Calculated properties

Crystal, Symmetry, Case, Method, Remark, Result
orthorhombic antimony(III) selenide, -, "phosphorus on the selenium site (P(Se)), on the 4c site with 3 Sb neighbours at a mean 2.87 Å", r²SCAN+rVV10, -, "shortest P–Se separation, defect charge +1 2.31 angstrom; P off-site displacement, q = +1 0.72 angstrom"
rock-salt PbSe, Fm-3m, P on Pb's site, r²SCAN+rVV10, -, "shortest P–Se separation, defect charge +1 2.33 angstrom; P off-site displacement, q = +1 0.53 angstrom"
MgZn7Se8, F-43m, "P on Se's site, an ordered alloy, on the 16e site with 3 Zn + 1 Mg neighbours at a mean 2.47 Å", DD-RSH-CAM, this charge state isn't settled, "shortest P–Se separation, defect charge +3 2.29 angstrom; P off-site displacement, q = +3 1.65 angstrom"